NaTi2O3 (P-3m1), -3.6% uniaxial strain along [11-20], other dimensions held by DFT (LDA) → D(E) averaged from about 0.2 eV below to about 0.2 eV above EF 0.311 states/eV per atom